Compound  Space group  Case  Theory  Remark  Result
monoclinic Be1 Mg1 Se4 Zn2  C2, #5  -  PBE0  doubtful: it includes the strain energy of another functional's geometry  energy relative to the ordered I-42m structure 8.399 meV atom⁻¹
monoclinic Re1 S8 Ta1 W2  Cm, #8  uniaxial strain ∥ [001]: +2%  LDA  -  density of states within about 0.4 eV of the Fermi energy 0.363 states/eV per atom
Sr2Ag2SeTeF2  Cmm2  -  SevenNet-0 (machine-learned potential)  -  ΔE_f -2.0 eV atom⁻¹
rhombohedral As1 Sb1 Sc1 Y1  R3m, #160  -  PBEsol  -  bulk modulus K 77 GPa
hexagonal Cu3 Mo1  P63/mmc, #194  -  MACE-MPA-0 (machine-learned potential)  -  ΔE_f 0.3 eV atom⁻¹
rhombohedral Bi1 Cs1 S2  R3m, #160  with the lattice vectors of CsBiSe2  LDA  -  c33 57.81 GPa; c44 13.33 GPa; Poisson's ratio (Hill) 0.226; longitudinal wave speed c_L in a polycrystal 3.067 km s⁻¹; polycrystalline transverse sound velocity 1.826 km s⁻¹; elastic Debye temperature θ_D 189.0 K
CsNa2TaSe4  I-42m  -  PBEsol  -  polycrystalline shear modulus in the Voigt-Reuss-Hill approximation 6.16 GPa; Young's modulus E in the Hill approximation 16.68 GPa; c11 38.31 GPa; c12 17.12 GPa; c13 10.80 GPa
orthorhombic Br4 Fr3 K1  Cmmm, #65  +3% [010] uniaxial strain, lateral dimensions fixed  r²SCAN  -  conduction-band effective mass 0.37 m_e
orthorhombic Nb1 W1 Zr1  Imma, #74  with the lattice vectors of ZrVW  r²SCAN  -  ⟨d_NN⟩ 2.790 Å; ⟨d_NN⟩ (Nb site, 6-fold coordination) 2.651 Å
cubic Cr3 Pd1  Pm-3n, #223  -  optB88-vdW  -  density of states within about 0.2 eV of the Fermi energy 1.374 states/eV per atom
CsNiRhCl6  P-31m  +1.5% shear strain between [11-20] and [1-100]  PBEsol  -  net magnetic moment μ 0.2 μB per atom
BaIn2SnO6  R-3  on the lattice of SrIn2SnO6  LDA  -  conduction-band effective mass 0.32 m_e